Simulation summary

## amorphous In-Ga oxide (In:Ga = 1:2), Ga atom (bonded to 4 O at 1.80 to 1.92 Å), defect-free, quenched sample 2
r2SCAN with semicore states results
remark: such values missed their lab check; a learned potential made the glass
quadrupole coupling C_Q of ⁷¹Ga: -20.6 MHz

## amorphous InGaZnO4, Zn atom (bonded to 5 O; 2.74 Å from the defect) at interstitial H (charge +1; as a hydroxyl; nearest metals Ga at 2.3 Å, Zn at 2.5 Å, Zn at 2.5 Å, In at 2.6 Å and Zn at 2.7 Å)
DFT-r2SCAN results
remark: not checked against measurements; a learned potential made the glass; without the cell's charged background, about 0.2 eV higher per unit of positive charge; with the core hole its sign may differ
initial-state Zn 1s binding-energy shift (relative to its element's mean in the defect-free film): 0.23 eV
initial-state Zn 1s binding-energy shift (relative to the same atom without the defect): 0.26 eV

## gaseous GeHEt2, name: diethylhydridogermanium
B2GP-PLYP-D3(BJ)//ωB97X-D3(BJ) results
remark: not checked against measurements
vertical ionization energy: 7.40 eV
adiabatic ionization energy: 6.51 eV
vertical electron affinity: 0.61 eV
adiabatic electron affinity: 1.27 eV
anion vertical detachment energy: 1.77 eV

## the aqueous oxidation of the Si-Si bond of SiH(GeH3)(SiH3)-SiH3 (a cluster model of SiGe) by H2O2, 3 further explicit waters, etchant at 1 mol/L, multistep oxidation
ωB97M-V/C-PCM//B3LYP-D4 results
remark: this method missed its lab check
Gibbs energy barrier at 25 °C (largest rise from the reactants or any minimum reached first): 144.7 kJ/mol
log10 of the Eyring rate per bond in s⁻¹ (25 °C, 1 mol/L of etchant): -12.6

## HfCl₂(ads) → HfCl(ads) + Cl(ads) on HfN(100) with mixed Hf/N termination
harmonic transition-state theory on rev-vdW-DF2 results
remark: this method missed its lab check on barriers; the program warned about an electronic state
log10 of the backward rate constant in s⁻¹ (300 °C, per site at unit coverages): 9.6

## the fourth transition state in the aqueous cleavage of the Si-N bond of Si(NH2)2-NH in the ring Si(NH2)2NH(SiH2NH)2 (a cluster model of silicon nitride) by HF with H3O⁺, 3 further explicit waters, etchant at 1 mol/L, its parts already together, associative path; at this point: 2 H transfers
B3LYP-D4/C-PCM results
Si-N distance (bond to the leaving group): 1.863 Å
magnitude of the imaginary frequency: 775 cm-1

## amorphous In-Ga-Zn-O (In:Ga:Zn = 3:1:1), O atom (bonded to 3 In at 2.09 to 2.21 Å), quenched sample no. 4, free of defects
HSE06 on r2SCAN geometries results
remark: such values missed their lab check; a learned potential made the glass; the sign means little, as η is near 1
quadrupole coupling C_Q of ¹⁷O: -1.72 MHz

## α-quartz SiO₂, Cu-C pair (Cuᵢ–C_Si), charge-state-specific ground-state geometry
DD-r2SCAN results
remark: the supercell may bias an open shell's anisotropy; not checked against measurements
slope of the formation energy with tensile biaxial strain in the (001) plane (charge 0): -203 meV/%
slope of the formation energy with tensile strain under uniaxial stress along [100] (charge 0, minimum over orientations): -106 meV/%
slope of the formation energy with tensile strain under uniaxial stress along [100] (charge 0, maximum over orientations): -49 meV/%

## β-Si3N4(0001) with 6.0 NH2 and 6.0 NH per nm², etch step (*N)2SiF2 + H2(g) → (*N)SiHF2 + *NH (H2 breaking the Si-N back bond; once the site has reacted with 1 HF; the site also has a dative bond to *NH2), 1.50 nm² cell
ωB97M-V//r2SCAN+rVV10 with a CCSD(T) cluster correction results
remark: not checked against measurements; other bonds change too
reaction energy (from the separated reactants to the product): -0.11 eV

## reaction MoCp(CO)2(NO)(g) + 4/9 (CH3)2NNH2(g) → Mo(s) + 5/6 CpH(g) + 4/9 CH3NCH2(g) + 3/2 CO2(g) + 4/3 HCN(g) + 1/18 N2(g)
rev-vdW-DF2 results
remark: this method missed its lab check, putting depositions too far uphill
electronic reaction energy: 0.45 eV
reaction free energy with each gas at 1 bar (200 °C): -1.59 eV
reaction free energy with each gas at 1 bar (300 °C): -1.97 eV
reaction free energy with each gas at 1 bar (400 °C): -2.36 eV

## otherwise clean Si(001)-2x1, the first atom's dimer partner being one C atom, reaction Cl* + H* → HCl(g) (recombinative desorption) at neighbouring atoms of two dimers in one row (Si-Cl and Si-H), A = 2.36 nm² per surface cell
r2SCAN+rVV10 results
remark: not checked against measurements
reaction energy (to the separated products): 2.57 eV

## gaseous SiH3(NMe2), name: (dimethylamino)silane
B2GP-PLYP-D3(BJ)//ωB97X-D3(BJ) results
remark: not checked against measurements
vertical ionization energy: 8.53 eV
adiabatic ionization energy: 8.04 eV

## hydroxylated rutile SnO2(110), with 4.7 terminal OH and 4.7 bridging OH per nm², after replacing 0.8 OH per nm² by Cl, surface area of 1.29 nm² per cell
r2SCAN+rVV10 results
remark: sensitive to the slab's thickness
mean Bader charge (added Cl bonded to 1 Sn): -0.62 e
mean Cl-Sn bond length (added Cl bonded to 1 Sn): 2.429 Å

## amorphous In-Ga-Zn oxide (In:Ga:Zn = 5:1:3), In atom (neighbours O at 2.07, 2.17, 2.17, 2.17 and 2.29 Å; nearest metal Zn at 3.19 Å; 4.63 Å from the defect) at an O vacancy (charge +1; the missing O was bonded to 4 In; nearest metals In at 2.0 Å, In at 2.4 Å, In at 2.6 Å, In at 2.6 Å and Zn at 3.3 Å)
DFT-r2SCAN results
remark: a learned potential made the glass; it may ionize in a larger cell
net s spin on the atom (in its PAW sphere): 0.005 electrons
net p spin on the atom (in its PAW sphere): 0.002 electrons
net d spin on the atom (in its PAW sphere): 0.001 electrons

## perovskite SrTiO3 with 5 Zr for Ti in 8 formula units, one quasi-random cell, stress-free, space group P1, pseudocubic axes a ≤ b ≤ c
DFT (LDA) results
remark: not checked against measurements; the cell is polar, so this may be a frozen ferroelectric's response; omits the quantum motion that keeps real SrTiO3 non-polar; includes local shifts around the defects
ionic polarization from formal charges: 7.5 μC/cm²

## CuAl₂ in I4/mcm, V_Cu–Cl complex, Cl surrounded by 4 Al and 2 Cu, one Al atom transferred from the Al to the Cu sublattice
DFT-r2SCAN results
Bader charge of Cl: -1.06 e
Bader volume of Cl: 21.4 Å³